Computed values

When the dipolar dissociation (DD) channel e⁻ + V(NCO)4 → [NCO]⁻ + [V(NCO)3]⁺ + e⁻ (gas phase) is calculated with r2SCAN-D4//ωB97X-D3(BJ) (remark: not checked against measurements), the thermochemical threshold energy at 0 K is 8.37 eV. We ran ωB97M-V//ωB97X-D3(BJ) on the gas-phase ion-pair formation e⁻ + Pt(C2Me2)(CO)2 → Pt(CO)2⁻ + MeC≡CMe⁺ + e⁻ (C2Me2: 2-butyne) (remark: not checked against measurements) and found that its thermochemical threshold energy at 0 K is 9.63 eV. We ran CCSD(T)//ωB97X-D3(BJ) on the gas-phase dissociative ionization e⁻ + Si(SiMe3)F3 → Si(SiMe3)F2 + F⁺ + 2 e⁻ (remark: not checked against measurements) and found that its thermochemical threshold energy at 0 K is 24.24 eV. When the gas-phase ion-pair formation e⁻ + IrCp(NH3) → Ir(NH3)⁺ + Cp⁻ + e⁻ is calculated with CCSD(T)//ωB97X-D3(BJ) (remark: not checked against measurements), the thermochemical threshold energy at 0 K is 8.76 eV. When the gas-phase dissociative electron attachment e⁻ + Y(NMe2)2(OH) → Y(NMe2)(OH) + NMe2⁻ is calculated with r2SCAN-D4//ωB97X-D3(BJ) (remark: not checked against measurements), the thermochemical threshold energy at 0 K is 2.85 eV. We ran ωB97M-V//ωB97X-D3(BJ) on the gas-phase ion-pair formation e⁻ + NbF5(NMe3) → NbF4(NMe3)⁺ + F⁻ + e⁻ (remark: not checked against measurements) and found that its thermochemical threshold energy at 0 K is 8.90 eV. We ran PBE0-D3(BJ)//ωB97X-D3(BJ) on the gas-phase dissociative ionization e⁻ + SeH(NHtBu) → Se(NHtBu) + H⁺ + 2 e⁻ (remark: not checked against measurements) and found that its thermochemical threshold energy at 0 K is 16.26 eV. We ran ωB97M-V//ωB97X-D3(BJ) on the gas-phase ion-pair formation e⁻ + SiCl3(NMe2) → SiCl3⁻ + NMe2⁺ (rearranged) + e⁻ (remark: not checked against measurements) and found that its thermochemical threshold energy at 0 K is 6.94 eV. When the gas-phase ion-pair formation e⁻ + PMe2(NiPr2) → PMe2⁻ + NiPr2⁺ (rearranged) + e⁻ is calculated with ωB97M-V//ωB97X-D3(BJ) (remark: not checked against measurements), the thermochemical threshold energy at 0 K is 6.96 eV. When the gas-phase dissociative ionization e⁻ + P(NH2)(OtBu)2 → P(NH2)(OtBu)⁺ + OtBu + 2 e⁻ is calculated with ωB97M-V//ωB97X-D3(BJ) (remark: not checked against measurements), the thermochemical threshold energy at 0 K is 9.68 eV.